the bismuth thorium nitride BiThN (P4/nmm) was studied in r2SCAN+rVV10, for the best-conducting or the mean polarisation, where its lowest plasmon energy ħω_p (highest-conductivity or averaged polarization) equals 14.27 eV.

KNaSO4 (Cmcm) was studied in r²SCAN, where its E_form equals -2.0 eV atom⁻¹.

Within r2SCAN+rVV10, CuVO2F2 (Cmcm) is found to have a maximum local magnetic moment of 0.37 μB, a magnetisation μ0M of 0.00 T and a FM stabilisation energy against the most favourable competing order of -16 meV per magnetic atom.

Cd2PI (Pmc21) was studied in HSE, where its calculated Eg (direct) equals 2.17 eV.